Relaxed structures from a DFT study of these cases:
- MoO2Cl2 adsorbed on a full inhibitor layer of aniline (bound by aniline + OH* → C6H6N* + H2O; 4.9 per nm²) on hydroxylated wurtzite ZnO(0001), with 5.6 bridging OH per nm²
- the reaction [C6H6N]* + MoO2Cl2 → Cl* + [C6H6N]MoO2Cl at a full inhibitor layer of aniline (bound by aniline + OH* → C6H6N* + H2O; 4.9 per nm²) on hydroxylated wurtzite ZnO(0001), with 5.6 bridging OH per nm²
- the reaction MoO2Cl2 → MoO2Cl* + Cl* at a full inhibitor layer of aniline (bound by aniline + OH* → C6H6N* + H2O; 4.9 per nm²) on hydroxylated wurtzite ZnO(0001), with 5.6 bridging OH per nm²
- MoO2Cl2 adsorbed on a full inhibitor layer of aniline (bound by aniline + OH* → C6H6N* + H2O; 4.9 per nm²), less one molecule per cell, on hydroxylated wurtzite ZnO(0001), with 5.6 bridging OH per nm²
- the reaction [C6H6N]* + MoO2Cl2 → Cl* + [C6H6N]MoO2Cl at a full inhibitor layer of aniline (bound by aniline + OH* → C6H6N* + H2O; 4.9 per nm²), less one molecule per cell, on hydroxylated wurtzite ZnO(0001), with 5.6 bridging OH per nm²
- the reaction MoO2Cl2 → MoO2Cl* + Cl* at a full inhibitor layer of aniline (bound by aniline + OH* → C6H6N* + H2O; 4.9 per nm²), less one molecule per cell, on hydroxylated wurtzite ZnO(0001), with 5.6 bridging OH per nm²

They can include metastable forms and reference structures, such as a clean host or a free molecule. Learned potentials proposed many of the starting structures, and made any amorphous part.

A slab (C42Cl2H51MoN7O67Zn64), relaxed in r2SCAN+rVV10 with the first 72 atoms held:
234
Lattice="12.9027 0 0 -6.4513 11.174 0 0 0 32.5" pbc="T T F"
H -0.041 1.796 6
H 6.411 1.796 6
H -1.653 4.59 6
H 4.798 4.59 6
H -3.266 7.383 6
H 3.185 7.383 6
H -4.879 10.177 6
H 1.572 10.177 6
O -0.044 1.796 6.964
O 3.194 1.811 6.997
O 6.407 1.796 6.964
O 9.645 1.811 6.997
O -1.657 4.589 6.964
O 1.581 4.605 6.997
O 4.794 4.589 6.964
O 8.033 4.605 6.997
O -3.27 7.383 6.964
O -0.032 7.398 6.997
O 3.182 7.383 6.964
O 6.42 7.398 6.997
O -4.883 10.176 6.964
O -1.644 10.192 6.997
O 1.569 10.176 6.964
O 4.807 10.192 6.997
Zn 4.696 0.817 7.592
Zn 11.148 0.817 7.592
Zn 1.662 0.919 7.625
Zn 8.113 0.919 7.625
Zn 3.084 3.61 7.592
Zn 9.535 3.61 7.592
Zn 0.049 3.712 7.625
Zn 6.5 3.712 7.625
Zn 1.471 6.404 7.592
Zn 7.922 6.404 7.592
Zn -1.564 6.506 7.625
Zn 4.887 6.506 7.625
Zn -0.142 9.197 7.592
Zn 6.309 9.197 7.592
Zn -3.177 9.299 7.625
Zn 3.275 9.299 7.625
O 1.54 0.836 9.559
O 7.991 0.836 9.559
O 4.808 0.884 9.586
O 11.26 0.884 9.586
O -0.073 3.629 9.559
O 6.379 3.629 9.559
O 3.196 3.677 9.586
O 9.647 3.677 9.586
O -1.686 6.423 9.559
O 4.766 6.423 9.559
O 1.583 6.471 9.586
O 8.034 6.471 9.586
O -3.298 9.216 9.559
O 3.153 9.216 9.559
O -0.03 9.264 9.586
O 6.421 9.264 9.586
Zn 3.163 1.796 10.166
Zn 9.615 1.796 10.166
Zn 1.551 4.59 10.166
Zn 8.002 4.59 10.166
Zn -0.062 7.383 10.166
Zn 6.389 7.383 10.166
Zn -1.675 10.177 10.166
Zn 4.776 10.177 10.166
Zn -0.034 1.787 10.272
Zn 6.417 1.787 10.272
Zn -1.647 4.58 10.272
Zn 4.804 4.58 10.272
Zn -3.26 7.374 10.272
Zn 3.191 7.374 10.272
Zn -4.873 10.168 10.272
Zn 1.578 10.168 10.272
O 9.557 1.795 12.104
O -0.032 7.355 12.138
O 4.837 10.22 12.138
O -0.035 1.813 12.228
O 3.168 1.797 12.166
O 6.405 1.794 12.223
O 4.774 4.529 12.209
O -1.675 4.56 12.216
O 1.479 4.615 12.151
O 7.958 4.604 12.159
O -3.27 7.341 12.217
O 3.258 7.386 12.197
O 6.353 7.416 12.151
O 1.596 10.079 12.198
O -4.851 10.197 12.229
O -1.652 10.166 12.195
Zn 8.019 0.787 12.755
Zn 4.774 0.878 12.809
Zn 11.185 0.91 12.753
Zn 9.577 3.642 12.759
Zn 3.087 3.68 12.781
Zn -1.614 6.43 12.822
Zn 1.618 6.479 12.797
Zn 7.944 6.473 12.78
Zn -3.269 9.205 12.817
Zn -0.036 9.184 12.825
Zn 3.275 9.249 12.832
Zn 1.574 0.89 12.894
Zn -0.068 3.659 12.936
Zn 6.395 3.655 12.899
Zn 4.817 6.387 12.864
Zn 6.41 9.264 12.854
O 7.971 0.589 14.665
O 11.012 1.071 14.676
O 9.507 3.621 14.709
O 2.904 3.756 14.722
O 1.819 6.647 14.727
O 7.851 6.568 14.749
O 4.825 0.869 14.838
O 4.844 6.183 14.8
O -1.557 6.434 14.769
O -3.223 9.099 14.803
O -0.072 9.128 14.818
O 3.444 9.321 14.767
O 6.501 9.334 14.821
O 1.588 0.952 14.869
O -0.172 3.646 14.921
O 6.403 3.632 14.886
Zn -1.66 10.147 15.145
Zn 6.54 1.72 15.415
Zn 9.353 1.81 15.424
Zn 8.01 4.701 15.361
Zn -3.267 7.213 15.357
Zn 1.667 9.983 15.425
Zn 4.911 10.436 15.425
Zn -0.187 1.736 15.469
Zn 3.185 1.914 15.467
Zn 4.632 4.371 15.503
Zn -1.855 4.603 15.48
Zn 1.415 4.793 15.451
Zn 0.091 7.284 15.498
Zn 6.264 7.435 15.487
Zn 3.457 7.464 15.46
Zn -4.755 10.194 15.489
O 9.489 5.556 16.571
N 12.29 0.284 16.938
N 7.857 1.84 16.99
N 4.2 2.858 16.974
N 0.589 5.871 16.978
N 4.9 7.91 16.957
H 5.122 8.904 17.04
H -6.101 11.123 17.042
H 5.113 2.424 17.105
H -4.454 7.99 17.13
H -0.476 3.397 17.181
N 1.829 9.18 17.175
H 7.989 0.869 17.274
H 6.914 4.384 17.273
H -0.485 10.477 17.271
N -4.097 10.592 17.293
H 2.746 8.835 17.438
H 9.563 5.527 17.533
H 1.259 6.465 17.468
H 2.435 0.38 17.608
H 1.744 3.726 17.651
C -0.919 4.131 17.846
H 3.551 5.75 17.804
C -0.366 5.422 17.913
H 3.426 10.792 17.992
C 7.627 2.555 18.184
C 7.156 3.874 18.205
C -4.351 8.355 18.152
C -0.172 10.049 18.225
C 11.848 0.429 18.281
C 3.62 2.865 18.261
C 4.77 7.461 18.292
C 1.055 9.364 18.295
C -4.193 9.736 18.363
C 2.32 3.331 18.481
C 4.011 6.33 18.604
C 10.586 0.022 18.71
H 10.583 2.72 18.669
C -1.912 3.721 18.74
H 0.809 1.254 18.912
C -0.808 6.266 18.943
H 8.378 6.406 18.999
H -0.394 7.264 19.023
H 5.948 9.058 19.128
C -0.161 0.911 19.24
H 5.33 1.979 19.215
C 8.489 7.462 19.203
C 5.341 8.187 19.346
C -0.959 10.237 19.347
H -1.889 10.775 19.252
H 8.053 0.872 19.427
C 7.779 1.916 19.422
C 4.327 2.36 19.359
C 6.877 4.522 19.402
H 6.465 5.522 19.382
C 1.452 8.887 19.562
C -2.35 4.578 19.735
H 2.397 8.36 19.651
C -4.148 10.167 19.705
C 1.764 3.323 19.755
C -1.765 5.842 19.846
H 2.42 0.051 19.913
H 0.756 3.698 19.893
C 3.821 5.95 19.926
C 10.264 0.048 20.065
H 3.23 5.077 20.148
H 9.765 4.264 20.409
H 2.856 10.836 20.39
C -4.364 7.903 20.521
C -0.489 0.952 20.583
C 3.767 2.342 20.626
C 7.535 2.571 20.619
C 7.087 3.887 20.62
H -2.08 6.519 20.63
C -0.559 9.753 20.589
C 5.137 7.811 20.664
C 0.658 9.082 20.681
C 2.482 2.828 20.838
C -4.239 9.268 20.755
C 11.168 0.508 21.01
C 4.373 6.69 20.964
H 0.24 1.318 21.296
H 8.464 7.198 21.339
H 4.35 1.944 21.45
H 6.866 4.404 21.546
H 5.585 8.405 21.452
H -1.188 9.893 21.459
H 7.678 2.037 21.551
H 0.998 8.697 21.637
H 2.05 2.827 21.831
H -4.209 9.644 21.772
H 4.208 6.39 21.992
H 10.905 0.513 22.06
Cl -0.265 4.318 22.746
O 9.615 5.492 22.836
O 9.797 2.811 23.126
Mo -2.373 4.265 23.527
Cl -2.386 4.505 25.765

A slab (C42Cl2H51MoN7O67Zn64), relaxed in r2SCAN+rVV10 with the first 72 atoms held:
234
Lattice="12.9027 0 0 -6.4513 11.174 0 0 0 32.5" pbc="T T F"
H -0.041 1.796 6
H 6.411 1.796 6
H -1.653 4.59 6
H 4.798 4.59 6
H -3.266 7.383 6
H 3.185 7.383 6
H -4.879 10.177 6
H 1.572 10.177 6
O -0.044 1.796 6.964
O 3.194 1.811 6.997
O 6.407 1.796 6.964
O 9.645 1.811 6.997
O -1.657 4.589 6.964
O 1.581 4.605 6.997
O 4.794 4.589 6.964
O 8.033 4.605 6.997
O -3.27 7.383 6.964
O -0.032 7.398 6.997
O 3.182 7.383 6.964
O 6.42 7.398 6.997
O -4.883 10.176 6.964
O -1.644 10.192 6.997
O 1.569 10.176 6.964
O 4.807 10.192 6.997
Zn 4.696 0.817 7.592
Zn 11.148 0.817 7.592
Zn 1.662 0.919 7.625
Zn 8.113 0.919 7.625
Zn 3.084 3.61 7.592
Zn 9.535 3.61 7.592
Zn 0.049 3.712 7.625
Zn 6.5 3.712 7.625
Zn 1.471 6.404 7.592
Zn 7.922 6.404 7.592
Zn -1.564 6.506 7.625
Zn 4.887 6.506 7.625
Zn -0.142 9.197 7.592
Zn 6.309 9.197 7.592
Zn -3.177 9.299 7.625
Zn 3.275 9.299 7.625
O 1.54 0.836 9.559
O 7.991 0.836 9.559
O 4.808 0.884 9.586
O 11.26 0.884 9.586
O -0.073 3.629 9.559
O 6.379 3.629 9.559
O 3.196 3.677 9.586
O 9.647 3.677 9.586
O -1.686 6.423 9.559
O 4.766 6.423 9.559
O 1.583 6.471 9.586
O 8.034 6.471 9.586
O -3.298 9.216 9.559
O 3.153 9.216 9.559
O -0.03 9.264 9.586
O 6.421 9.264 9.586
Zn 3.163 1.796 10.166
Zn 9.615 1.796 10.166
Zn 1.551 4.59 10.166
Zn 8.002 4.59 10.166
Zn -0.062 7.383 10.166
Zn 6.389 7.383 10.166
Zn -1.675 10.177 10.166
Zn 4.776 10.177 10.166
Zn -0.034 1.787 10.272
Zn 6.417 1.787 10.272
Zn -1.647 4.58 10.272
Zn 4.804 4.58 10.272
Zn -3.26 7.374 10.272
Zn 3.191 7.374 10.272
Zn -4.873 10.168 10.272
Zn 1.578 10.168 10.272
O 9.557 1.796 12.104
O 1.478 4.613 12.149
O -0.034 7.353 12.135
O 6.352 7.416 12.15
O 4.839 10.22 12.137
O -0.035 1.811 12.228
O 3.166 1.794 12.166
O 6.404 1.793 12.223
O 4.773 4.529 12.208
O -1.675 4.561 12.215
O 7.957 4.604 12.159
O -3.271 7.342 12.217
O 3.26 7.386 12.195
O 1.597 10.082 12.197
O -4.852 10.195 12.23
O -1.655 10.165 12.194
Zn 8.019 0.789 12.76
Zn 4.773 0.877 12.811
Zn 11.185 0.909 12.755
Zn 9.577 3.642 12.76
Zn 3.087 3.677 12.78
Zn -1.616 6.43 12.824
Zn 1.619 6.478 12.791
Zn 7.944 6.473 12.781
Zn -3.271 9.205 12.823
Zn -0.035 9.185 12.817
Zn 3.276 9.25 12.83
Zn 1.572 0.887 12.9
Zn -0.069 3.658 12.937
Zn 6.395 3.655 12.899
Zn 4.817 6.387 12.867
Zn 6.41 9.263 12.859
O 7.971 0.595 14.67
O 11.012 1.069 14.678
O 9.507 3.624 14.71
O 2.905 3.748 14.72
O 1.823 6.645 14.717
O 7.848 6.568 14.748
O 4.823 0.866 14.839
O 4.842 6.182 14.802
O -1.561 6.436 14.77
O -3.224 9.101 14.811
O -0.067 9.129 14.806
O 3.446 9.322 14.763
O 6.5 9.329 14.827
O 1.585 0.946 14.876
O -0.174 3.644 14.921
O 6.399 3.634 14.886
Zn -1.654 10.143 15.145
Zn 6.535 1.723 15.419
Zn 9.353 1.815 15.427
Zn 8.007 4.702 15.363
Zn 1.418 4.79 15.443
Zn -3.272 7.214 15.364
Zn 1.672 9.984 15.421
Zn 4.912 10.434 15.43
Zn -0.19 1.736 15.474
Zn 3.184 1.908 15.471
Zn 4.628 4.368 15.505
Zn -1.855 4.605 15.485
Zn 0.095 7.286 15.485
Zn 6.26 7.431 15.493
Zn 3.455 7.467 15.459
Zn -4.757 10.19 15.506
O 9.479 5.558 16.573
N 12.285 0.282 16.945
N 7.848 1.856 16.994
N 4.189 2.853 16.983
N 0.589 5.872 16.956
N 4.891 7.907 16.965
H 5.104 2.426 17.126
H -4.523 7.984 17.137
H 5.124 8.897 17.055
H -6.104 11.125 17.055
H -0.466 3.39 17.21
N 1.813 9.174 17.17
H -0.472 10.519 17.196
H 7.984 0.888 17.286
H 6.861 4.388 17.263
N -4.126 10.575 17.321
H 9.551 5.536 17.535
H 1.256 6.464 17.451
H 2.724 8.832 17.457
H 2.431 0.36 17.639
H 1.707 3.67 17.621
C -0.92 4.14 17.848
H 3.49 5.767 17.777
C -0.381 5.437 17.882
H 3.407 10.803 17.971
C 7.607 2.577 18.184
C 7.111 3.887 18.197
C -4.41 8.337 18.162
C -0.196 10.089 18.162
C 11.834 0.415 18.286
C 3.594 2.865 18.265
C 4.725 7.459 18.296
C 1.018 9.387 18.27
C -4.226 9.713 18.386
C 2.282 3.302 18.464
C 3.937 6.342 18.589
C 10.564 0.018 18.7
H 10.607 2.731 18.718
C -1.908 3.743 18.755
H 0.803 1.198 18.944
C -0.855 6.314 18.866
H -0.463 7.324 18.91
H 8.287 6.383 18.989
H -1.932 10.849 19.128
C 8.418 7.434 19.205
H 5.911 9.033 19.163
C -0.177 0.872 19.259
H 5.312 2.036 19.253
C -1.013 10.298 19.258
H 8.063 0.91 19.437
C 7.77 1.948 19.426
C 4.299 2.394 19.38
C 6.814 4.534 19.391
H 6.376 5.522 19.366
C 5.282 8.173 19.365
C 1.376 8.923 19.552
C 1.71 3.3 19.731
C -2.361 4.623 19.723
H 2.312 8.386 19.673
C -4.155 10.127 19.732
C -1.807 5.904 19.778
H 0.693 3.653 19.854
C 3.699 5.97 19.905
H 2.438 0.006 19.951
C 10.23 0.034 20.052
H 3.078 5.113 20.111
H 9.781 4.315 20.429
H 2.816 10.827 20.364
H -2.156 6.618 20.514
C -4.412 7.859 20.526
C -0.654 9.824 20.516
C -0.518 0.906 20.599
C 3.724 2.379 20.64
C 7.517 2.608 20.619
C 7.04 3.913 20.612
C 0.554 9.144 20.647
C 5.036 7.8 20.678
C 2.425 2.836 20.83
C -4.25 9.219 20.773
C 11.129 0.477 21.009
C 4.238 6.698 20.958
H 0.209 1.257 21.322
H 8.412 7.146 21.339
H -1.306 9.973 21.367
H 4.307 2.008 21.476
H 6.806 4.429 21.536
H 5.476 8.385 21.478
H 7.668 2.08 21.555
H 0.868 8.773 21.618
H 1.978 2.839 21.816
H -4.189 9.579 21.795
H 4.033 6.405 21.981
H 10.857 0.476 22.058
Cl 0.599 5.608 22.44
O -2.611 5.205 22.879
O -1.756 7.764 22.979
Mo -1.355 6.189 23.4
Cl -1.207 6.035 25.644

A slab (C42Cl2H51MoN7O67Zn64), relaxed in r2SCAN+rVV10 with the first 72 atoms held:
234
Lattice="12.9027 0 0 -6.4513 11.174 0 0 0 32.5" pbc="T T F"
H -0.041 1.796 6
H 6.411 1.796 6
H -1.653 4.59 6
H 4.798 4.59 6
H -3.266 7.383 6
H 3.185 7.383 6
H -4.879 10.177 6
H 1.572 10.177 6
O -0.044 1.796 6.964
O 3.194 1.811 6.997
O 6.407 1.796 6.964
O 9.645 1.811 6.997
O -1.657 4.589 6.964
O 1.581 4.605 6.997
O 4.794 4.589 6.964
O 8.033 4.605 6.997
O -3.27 7.383 6.964
O -0.032 7.398 6.997
O 3.182 7.383 6.964
O 6.42 7.398 6.997
O -4.883 10.176 6.964
O -1.644 10.192 6.997
O 1.569 10.176 6.964
O 4.807 10.192 6.997
Zn 4.696 0.817 7.592
Zn 11.148 0.817 7.592
Zn 1.662 0.919 7.625
Zn 8.113 0.919 7.625
Zn 3.084 3.61 7.592
Zn 9.535 3.61 7.592
Zn 0.049 3.712 7.625
Zn 6.5 3.712 7.625
Zn 1.471 6.404 7.592
Zn 7.922 6.404 7.592
Zn -1.564 6.506 7.625
Zn 4.887 6.506 7.625
Zn -0.142 9.197 7.592
Zn 6.309 9.197 7.592
Zn -3.177 9.299 7.625
Zn 3.275 9.299 7.625
O 1.54 0.836 9.559
O 7.991 0.836 9.559
O 4.808 0.884 9.586
O 11.26 0.884 9.586
O -0.073 3.629 9.559
O 6.379 3.629 9.559
O 3.196 3.677 9.586
O 9.647 3.677 9.586
O -1.686 6.423 9.559
O 4.766 6.423 9.559
O 1.583 6.471 9.586
O 8.034 6.471 9.586
O -3.298 9.216 9.559
O 3.153 9.216 9.559
O -0.03 9.264 9.586
O 6.421 9.264 9.586
Zn 3.163 1.796 10.166
Zn 9.615 1.796 10.166
Zn 1.551 4.59 10.166
Zn 8.002 4.59 10.166
Zn -0.062 7.383 10.166
Zn 6.389 7.383 10.166
Zn -1.675 10.177 10.166
Zn 4.776 10.177 10.166
Zn -0.034 1.787 10.272
Zn 6.417 1.787 10.272
Zn -1.647 4.58 10.272
Zn 4.804 4.58 10.272
Zn -3.26 7.374 10.272
Zn 3.191 7.374 10.272
Zn -4.873 10.168 10.272
Zn 1.578 10.168 10.272
O 9.559 1.772 12.105
O -0.03 7.403 12.15
O 4.83 10.213 12.148
O -0.031 1.813 12.234
O 3.182 1.807 12.17
O 6.398 1.782 12.222
O -1.664 4.544 12.214
O 4.777 4.538 12.207
O 1.477 4.636 12.155
O 7.956 4.589 12.152
O -3.269 7.312 12.203
O 3.258 7.4 12.199
O 6.361 7.418 12.151
O 1.564 10.063 12.21
O -4.845 10.2 12.223
O -1.645 10.174 12.165
Zn 9.576 3.627 12.731
Zn 8.007 0.772 12.754
Zn 11.191 0.906 12.762
Zn 3.087 3.692 12.772
Zn -1.593 6.427 12.78
Zn 4.816 6.397 12.849
Zn 1.609 6.508 12.802
Zn 7.946 6.458 12.766
Zn -3.235 9.2 12.768
Zn 6.419 9.269 12.841
Zn 4.775 0.849 12.851
Zn 1.59 0.894 12.877
Zn 6.39 3.639 12.888
Zn -0.053 3.659 12.943
Zn -0.084 9.22 12.932
Zn 3.25 9.264 12.853
O 7.973 0.577 14.667
O 11.044 1.064 14.696
O 9.522 3.589 14.677
O 2.904 3.798 14.718
O -1.517 6.4 14.724
O 7.856 6.514 14.742
O 1.804 6.694 14.735
O -3.23 9.012 14.697
O 4.812 0.862 14.849
O 4.849 6.209 14.788
O 3.418 9.347 14.796
O 6.541 9.342 14.82
O 1.623 0.951 14.863
O -0.145 3.64 14.944
O 6.401 3.619 14.869
O -0.18 9.196 14.938
Zn -3.244 7.154 15.247
Zn 8.033 4.655 15.348
Zn 6.528 1.697 15.399
Zn 9.361 1.787 15.408
Zn 3.225 1.965 15.421
Zn -1.834 4.577 15.422
Zn 3.473 7.486 15.444
Zn -4.663 10.187 15.377
Zn 4.939 10.425 15.412
Zn -0.144 1.73 15.463
Zn 4.65 4.4 15.484
Zn 1.42 4.833 15.468
Zn 0.062 7.32 15.504
Zn 6.301 7.433 15.461
Zn 1.613 9.993 15.492
Zn -1.815 10.144 15.528
O 9.571 5.499 16.539
N 12.411 0.245 16.917
N 4.963 7.93 16.938
N 7.88 1.872 16.971
N 4.244 2.911 16.968
N 0.614 5.921 16.992
H 5.194 8.921 17.026
N -3.33 10.524 16.969
H -5.981 11.086 16.978
H 5.173 2.503 17.076
H 6.89 4.407 17.138
H 3.2 0.33 17.242
H -0.527 3.492 17.242
H -3.829 7.898 17.175
H 8.006 0.918 17.311
N 1.869 9.234 17.254
H 1.301 6.543 17.419
H 2.799 8.853 17.4
H 9.635 5.458 17.5
H 1.758 3.637 17.692
H -0.356 10.646 17.71
H 3.597 5.801 17.817
C -0.844 4.211 17.992
C -0.261 5.489 18.009
H 3.529 10.914 18.011
C 7.732 2.673 18.122
C 7.252 3.988 18.076
C -3.797 8.419 18.128
C -3.568 9.797 18.157
C 12.014 0.393 18.274
C 3.709 2.934 18.273
C 4.894 7.463 18.268
C 2.386 3.317 18.519
C 1.266 9.44 18.473
C 4.123 6.347 18.6
C 0.095 10.209 18.601
C 10.731 0.083 18.719
H 1.049 1.051 18.868
H 10.763 2.803 18.968
C -1.721 3.802 18.995
C -0.581 6.337 19.078
H -0.151 7.333 19.114
H 6.162 9.015 19.062
C 0.062 0.785 19.217
H 5.51 2.221 19.208
C 7.086 4.741 19.232
H 6.684 5.742 19.158
H 8.76 6.623 19.235
C -3.994 7.693 19.29
C 5.546 8.154 19.3
C 7.99 2.139 19.391
C 4.483 2.524 19.368
C -3.613 10.427 19.405
H 2.994 0.324 19.461
H 8.286 1.104 19.458
H 2.722 8.317 19.597
C 1.815 8.907 19.659
C 1.862 3.294 19.805
C -0.461 10.463 19.846
C 3.991 5.95 19.924
H -1.335 11.092 19.912
H 0.831 3.589 19.961
C 10.435 0.135 20.08
C -2.02 4.654 20.05
C -1.435 5.92 20.084
H 3.378 5.095 20.162
H 3.003 11.012 20.422
C 7.824 2.886 20.546
C 7.383 4.202 20.476
C -4.005 8.328 20.527
C -0.235 0.836 20.566
C 3.955 2.489 20.649
C 5.401 7.76 20.621
C -3.83 9.704 20.569
H 10.207 4.335 20.832
C 2.638 2.869 20.879
H -1.666 6.605 20.891
C 4.619 6.656 20.943
C 1.242 9.154 20.894
C 11.394 0.507 21.01
C 0.099 9.94 21.007
H 0.531 1.139 21.27
H 7.238 4.794 21.372
H -4.16 7.756 21.434
H 5.905 8.327 21.396
H 4.586 2.16 21.468
H 8.035 2.424 21.505
H -3.851 10.231 21.518
H 1.714 8.745 21.781
H 2.22 2.842 21.878
H 4.5 6.342 21.973
H -0.346 10.146 21.973
H 11.152 0.538 22.065
Cl 1.265 5.909 22.354
O -0.395 3.174 22.799
O -1.801 5.427 23.323
Mo -0.285 4.717 23.45
Cl 0.272 4.549 25.625

A slab (C42H51N7O65Zn64), relaxed in r2SCAN+rVV10 with the first 72 atoms held:
229
Lattice="12.9027 0 0 -6.4513 11.174 0 0 0 30" pbc="T T F"
H -0.041 1.796 6
H 6.411 1.796 6
H -1.653 4.59 6
H 4.798 4.59 6
H -3.266 7.383 6
H 3.185 7.383 6
H -4.879 10.177 6
H 1.572 10.177 6
O -0.044 1.796 6.964
O 3.194 1.811 6.997
O 6.407 1.796 6.964
O 9.645 1.811 6.997
O -1.657 4.589 6.964
O 1.581 4.605 6.997
O 4.794 4.589 6.964
O 8.033 4.605 6.997
O -3.27 7.383 6.964
O -0.032 7.398 6.997
O 3.182 7.383 6.964
O 6.42 7.398 6.997
O -4.883 10.176 6.964
O -1.644 10.192 6.997
O 1.569 10.176 6.964
O 4.807 10.192 6.997
Zn 4.696 0.817 7.592
Zn 11.148 0.817 7.592
Zn 1.662 0.919 7.625
Zn 8.113 0.919 7.625
Zn 3.084 3.61 7.592
Zn 9.535 3.61 7.592
Zn 0.049 3.712 7.625
Zn 6.5 3.712 7.625
Zn 1.471 6.404 7.592
Zn 7.922 6.404 7.592
Zn -1.564 6.506 7.625
Zn 4.887 6.506 7.625
Zn -0.142 9.197 7.592
Zn 6.309 9.197 7.592
Zn -3.177 9.299 7.625
Zn 3.275 9.299 7.625
O 1.54 0.836 9.559
O 7.991 0.836 9.559
O 4.808 0.884 9.586
O 11.26 0.884 9.586
O -0.073 3.629 9.559
O 6.379 3.629 9.559
O 3.196 3.677 9.586
O 9.647 3.677 9.586
O -1.686 6.423 9.559
O 4.766 6.423 9.559
O 1.583 6.471 9.586
O 8.034 6.471 9.586
O -3.298 9.216 9.559
O 3.153 9.216 9.559
O -0.03 9.264 9.586
O 6.421 9.264 9.586
Zn 3.163 1.796 10.166
Zn 9.615 1.796 10.166
Zn 1.551 4.59 10.166
Zn 8.002 4.59 10.166
Zn -0.062 7.383 10.166
Zn 6.389 7.383 10.166
Zn -1.675 10.177 10.166
Zn 4.776 10.177 10.166
Zn -0.034 1.787 10.272
Zn 6.417 1.787 10.272
Zn -1.647 4.58 10.272
Zn 4.804 4.58 10.272
Zn -3.26 7.374 10.272
Zn 3.191 7.374 10.272
Zn -4.873 10.168 10.272
Zn 1.578 10.168 10.272
O 9.559 1.772 12.105
O -0.03 7.404 12.149
O 4.83 10.213 12.147
O -0.031 1.814 12.233
O 3.181 1.807 12.171
O 6.398 1.782 12.222
O -1.665 4.545 12.213
O 4.776 4.538 12.207
O 1.477 4.637 12.154
O 7.954 4.589 12.151
O -3.269 7.314 12.202
O 3.258 7.401 12.199
O 6.36 7.419 12.151
O 1.564 10.063 12.21
O -4.845 10.201 12.223
O -1.644 10.174 12.165
Zn 9.576 3.628 12.73
Zn 8.007 0.772 12.755
Zn 11.192 0.905 12.763
Zn 3.086 3.692 12.774
Zn -1.593 6.428 12.779
Zn 4.815 6.397 12.849
Zn 1.609 6.509 12.805
Zn 7.946 6.458 12.763
Zn -3.234 9.201 12.77
Zn 6.42 9.27 12.842
Zn 4.775 0.849 12.852
Zn 1.589 0.894 12.879
Zn 6.389 3.639 12.89
Zn -0.053 3.661 12.941
Zn -0.083 9.22 12.935
Zn 3.25 9.265 12.855
O 7.973 0.579 14.668
O 11.046 1.063 14.696
O 9.521 3.59 14.675
O 2.902 3.798 14.719
O -1.52 6.403 14.722
O 7.855 6.514 14.737
O 1.803 6.695 14.738
O -3.229 9.015 14.699
O 4.812 0.863 14.85
O 4.848 6.208 14.787
O 3.421 9.348 14.797
O 6.542 9.344 14.82
O 1.621 0.951 14.865
O -0.147 3.642 14.939
O 6.399 3.619 14.872
O -0.177 9.195 14.941
Zn -3.247 7.156 15.244
Zn 8.03 4.655 15.346
Zn 6.527 1.698 15.404
Zn 9.361 1.788 15.405
Zn 3.224 1.965 15.423
Zn -1.837 4.58 15.422
Zn 3.473 7.486 15.445
Zn -4.663 10.187 15.382
Zn 4.942 10.426 15.416
Zn -0.145 1.733 15.462
Zn 4.648 4.399 15.487
Zn 1.415 4.834 15.469
Zn 0.058 7.319 15.513
Zn 6.302 7.432 15.457
Zn 1.616 9.995 15.495
Zn -1.812 10.145 15.531
O 9.564 5.501 16.536
N 12.41 0.253 16.926
N 4.971 7.931 16.934
N 7.88 1.872 16.973
N 4.237 2.907 16.972
N 0.598 5.919 16.992
H 5.202 8.922 17.022
N -3.328 10.525 16.973
H -5.978 11.103 16.989
H 5.164 2.498 17.087
H 6.899 4.41 17.148
H 3.2 0.331 17.244
H -0.567 3.494 17.204
H -3.802 7.895 17.185
H 8.011 0.918 17.309
N 1.88 9.252 17.259
H 1.294 6.524 17.429
H 2.802 8.852 17.401
H 9.635 5.454 17.496
H 1.749 3.643 17.673
H -0.315 10.704 17.742
H 3.604 5.807 17.823
C -0.868 4.202 17.972
C -0.272 5.471 18.01
H 3.53 10.894 18.003
C 7.728 2.667 18.128
C 7.253 3.984 18.086
C -3.776 8.418 18.137
C -3.562 9.799 18.162
C 12.007 0.392 18.282
C 3.693 2.941 18.274
C 4.908 7.465 18.265
C 2.372 3.334 18.507
C 1.264 9.426 18.476
C 4.135 6.353 18.603
C 0.109 10.214 18.62
C 10.725 0.065 18.718
H 1.03 1.077 18.892
H 10.734 2.786 18.932
C -1.736 3.779 18.978
H 6.187 9.012 19.05
C -0.562 6.294 19.107
C 0.044 0.794 19.232
H 5.483 2.222 19.227
C 7.087 4.733 19.244
H 6.693 5.738 19.173
H 8.792 6.621 19.246
H -0.118 7.281 19.161
C -3.967 7.692 19.3
C 5.567 8.156 19.293
C 7.98 2.126 19.396
C 4.458 2.537 19.378
C -3.615 10.431 19.408
H 2.988 0.33 19.463
H 8.276 1.091 19.46
H 2.678 8.225 19.573
C 1.784 8.833 19.647
C 1.842 3.342 19.792
H 0.816 3.656 19.939
C 4 5.964 19.928
C -0.464 10.423 19.866
H -1.324 11.069 19.945
C 10.421 0.097 20.078
C -2.001 4.603 20.062
C -1.395 5.857 20.123
H 3.377 5.119 20.172
H 2.992 10.954 20.411
C 7.376 4.188 20.487
C -3.989 8.332 20.534
C -0.261 0.83 20.581
C 7.811 2.869 20.553
C 5.42 7.769 20.616
C -3.827 9.71 20.573
C 3.925 2.533 20.657
H 10.24 4.266 20.849
C 2.612 2.936 20.878
C 4.63 6.673 20.943
C 1.185 9.02 20.881
C 11.371 0.473 21.015
H -1.587 6.517 20.961
C 0.058 9.827 21.008
H 0.501 1.134 21.289
H 7.227 4.775 21.385
H -4.145 7.762 21.442
H 5.925 8.339 21.387
H 4.551 2.216 21.485
H 8.014 2.401 21.511
H -3.854 10.237 21.521
H 1.617 8.536 21.751
H 2.2 2.957 21.879
H 4.502 6.37 21.976
H -0.408 9.987 21.973
H 11.125 0.476 22.07
